Computed values

monoclinic In8As2PSb5 in Cm / N12 / E_mix (ref. In8P3Sb5 and In8As3Sb5, both Cm): 0.459 meV atom⁻¹